| Formula | Space group | Case | Theory | Computed VBM–CBM gap [eV] |
|---|---|---|---|---|
| ordered AlSe₀.₅S₀.₅ | P3̄m1 | two-dimensional (2D) nanosheet, 2 layers | DFT (LDA) | 1.56 |
| ordered Ga₀.₂₅Al₀.₇₅P₀.₇₅As₀.₂₅ | Cm | - | DFT-r2SCAN | 1.74 |
| GaAl₂Sb₂As (100) | Imm2 | 10.7 Å film | r2SCAN+D3(BJ) | 0.95 |
| InGa5N6 | P31m | (10-10) surface, 9.7 Å film | HSE06@PBE | 2.64 |